Calculated properties

| Compound | Space group | System | Functional | Remark | net magnetization [Bohr magnetons per atom] |
|---|---|---|---|---|---|
| orthorhombic Ti2NbPt3 (001) | Imma | thickness t = 5.9 Å | GGA-PBEsol | - | 0.0 |
| hexagonal IrCo2Ni (11-20) | P-6m2 | thickness t = 3.9 Å | LDA | - | 1.3 |
| Ba7Sr4Ca | - | (10-10) surface slab, ca. 12 Å thick, in the ordered crystal's own setting, outermost Ba sites occupied by Eu | GGA-PBEsol | - | 1.3 |
| L10 NiFe | P4/mmm | (110) surface, 7.0 Å film | GGA-PBEsol | - | 1.7 |
| TlCoBiCl6 | P312 | (11-20) surface, 10.0 Å film | GGA-PBEsol | - | 0.3 |
| Rh2Ni3 | R-3m | (0001) surface, 10.3 Å film | r²SCAN | - | 0.8 |
| Fe2Rh2Pt5 | Fmmm | - | r²SCAN | - | 1.1 |
| orthorhombic Ni5Si (010) | Cmmm | thickness t = 20.4 Å | GGA-PBEsol | - | 0.1 |
| Fe5Ni6Ge | - | (001) film, about 10 Å thick (on the ordered crystal's own axes), with Mn for the outermost Fe | GGA-PBEsol | - | 1.5 |
| monoclinic trivanadium tetrasulfide (V3S4) | C2/m | (010) slab, thickness t = 6.4 Å | HSE | not the ground state | 1.0 |
| Mn2SnS6 | C2/m | sheet, 1 layer | LDA | - | 0.7 |
| Gd2ZrO5 | Cmcm | (001) surface, 10.9 Å film | GGA-PBEsol | - | 1.8 |
| rhombohedral AuCrTe2 (11-20) | R-3m | thickness t = 9.9 Å | r²SCAN | - | 0.8 |
| RuB | - | (11-20) film, about 7 Å thick, with Fe for the outermost Ru | HSE | - | 0.4 |
| rhombohedral LaFe | R-3m | - | GGA-PBEsol | - | 0.6 |
| UCuPO | P4/nmm | (100) surface, 7.4 Å film | GGA-PBEsol | - | 0.5 |
| V2MnRu3 | P4/mmm | - | HSE | not the ground state | 0.9 |
| tetragonal PuMn2Si2 | I4/mmm | - | HSE | - | 2.4 |
| hexagonal thallium cobalt trichloride (TlCoCl3) | P6_3/mmc | (10-10) slab, thickness t = 11.7 Å | HSE | - | 0.6 |
| U2Pd2Sn | P4/mbm | (100) surface, 7.4 Å film | r²SCAN | - | 1.2 |
| tetragonal Sc4TiIn5 (110) | P4/mmm | thickness t = 6.6 Å | HSE | - | 0.1 |
| rhombohedral KSmS2 | R-3m | - | LDA+U | - | 1.2 |
| tetragonal VCr8 (100) | I4/mmm | thickness t = 4.2 Å | GGA-PBEsol | doubtful | 1.1 |
| tetragonal FePt4Ni4 (110) | I4/mmm | thickness t = 11.1 Å | r2SCAN+rVV10 | - | 0.9 |